Computed values

formula	symmetry	system	theory	remark	result
PbHgSe<sub>2</sub>	P3m1, trigonal	-	optB88-vdW	-	directionally averaged hole effective mass (harmonic mean) 0.702 mₑ
YPt<sub>2</sub>Li	I4/mmm, tetragonal	-	PBEsol	-	elastic modulus C<sub>13</sub> 109.2 GPa; elastic modulus C<sub>33</sub> 169.8 GPa; elastic modulus C<sub>44</sub> 41.73 GPa; direction-averaged ω<sub>p</sub> 5.582 eV; Drude ħω_p (ab-plane component) 5.882 eV; ω<sub>p</sub> ∥ c 4.928 eV
Mg2YAg	F-43m	-	HSE06	-	softest optical mode frequency at q = 0 (negative if unstable) 100.5 cm-1
Al<sub>2</sub>AsSb	R3m, rhombohedral	+1% uniaxial strain parallel to [0001]	PBEsol on HSE06 bands with spin–orbit coupling	-	directionally averaged electron mobility at 300 K 3040 cm²/Vs; electron mobility along the stress direction at 300 K 2715 cm²/Vs; average electron mobility perpendicular to the stress at 300 K 3203 cm²/Vs; hole mobility μ<sub>h</sub> at 300 K (averaged over directions) 644.6 cm²/Vs; hole mobility along the stress direction at 300 K 131.6 cm²/Vs; μ<sub>p</sub> (⊥ stress, avg., 300 K) 901.1 cm²/Vs
La6Sn3O2	I4/mmm	-	PBEsol	-	ΔH<sub>f</sub> -1.55 eV atom⁻¹
Hf2PdSi2	Immm	-	HISS	-	average volume per atom 16.4 Å3/atom
Ba2CrTeO6	Fm-3m	-	PBEsol	doubtful	isotropic shear modulus μ (Hill approximation) 81.58 GPa; Young's modulus E in the Hill approximation 206.7 GPa; ν<sub>VRH</sub> 0.267; aggregate compressional wave velocity V<sub>P</sub> 6.158 km/s; S-wave velocity of the polycrystalline material 3.473 km/s; Debye temperature (elastic) 482.9 K
Hg<sub>2</sub>V<sub>2</sub>O<sub>7</sub>	C2/m, monoclinic	-	PBEsol	-	directionally averaged hole effective mass (harmonic mean) 1.573 mₑ